Calculations on IrRu3 in Imm2 with r2SCAN+SOC (remark: doubtful: it includes the strain energy of another functional's geometry) yield an energy of mixing from Ru and Ir in the P63/mmc structure of -71.18 meV/atom.